{"compound": "low-density amorphous InGaZnO4 (5.53 g/cm³)", "system": "In atom (neighbours O at 2.05, 2.15, 2.17 and 2.21 Å; H at 1.81 Å; nearest metal Zn at 3.20 Å; 1.81 Å from the defect) at an O vacancy holding one H (charge +1; as H on metal; the missing O was bonded to 2 In and 1 Zn; nearest metals In at 1.9 Å, In at 2.0 Å, In at 3.2 Å, Zn at 3.4 Å and In at 3.4 Å)", "method": "r2SCAN ΔSCF", "remark": "not checked against measurements; a learned potential made the glass; includes a lasting rearrangement of the glass; without the cell's charged background, about 0.2 eV higher per unit of positive charge", "core-level In 3d binding-energy shift (relative to its element's mean in the defect-free film) [eV]": -0.11}